DFT results

When a Si dangling bond (backed by three C) with added F near the interface of nitrided SiO2 on the polar faces of 4H-SiC (0.7 Å into the 4H-SiC from interface 1, the Si face, (0001), of 4H-SiC against nitrided SiO2) is calculated with HSE06 (remark: one site in one model; the site was built around H, so may be tight; a lower structure may be missing; not checked against measurements), the binding energy (positive if bound) relative to interstitial F 7.3 Å into the 4H-SiC (Fermi level at the VBM of 4H-SiC) is 4.70 eV, the binding energy (positive if bound) relative to interstitial F 7.3 Å into the 4H-SiC (Fermi level at mid-gap of 4H-SiC) is 6.74 eV and the binding energy (positive if bound) relative to interstitial F 7.3 Å into the 4H-SiC (Fermi level at the CBM of 4H-SiC) is 4.87 eV.